DFT results

* ScPu2Br6 in C2/m: r²SCAN+rVV10 shifted to the HSE06 gap linear absorption coefficient (direct transitions, 589 nm) 21 per μm
* triclinic WO$_{3}$, Ta dopant on a W site (TaW), Wyckoff position 2i (0.25, 0.53, 0.72), at the chemical potential limit that most favours the defect: r²SCAN with HSE06 band edges E$_{form}$ (E$_{F}$ at midgap) 1.11 eV
* R-Nb2O5 in C2/m, electrons: PBEsol on HSE06 bands (remark: Along at least one direction, the mobility isn't converged; The power factor isn't converged with the carriers' mesh of wavevectors) effective DOS N$_{eff}$ (T = 300 K) 1.7 ×10¹⁹ per cm³, S (model, 1e18 cm⁻³, 300 K) -410 uV/K, highest model-predicted power factor (PF) at 300 K 8.8 μW/(cm K²), ε$_{inf}$ 4.40, total dielectric constant (electronic + ionic) 20.7, high-energy cut-off of the phonon spectrum 125 meV
* wakefieldite (YVO$_{4}$), vanadium antisite on the Y site, at the defect's most favorable μ limit: r²SCAN with HSE06 band edges E$_{f}$(q = +2, E$_{F}$ = E$_{VBM}$) -2.24 eV, E$_{f}$(q = +1, E$_{F}$ = E$_{VBM}$) -0.68 eV, E$_{f}$(q = 0, E$_{F}$ = E$_{VBM}$) 1.49 eV, E$_{f}$(q = -1, E$_{F}$ = E$_{VBM}$) 5.29 eV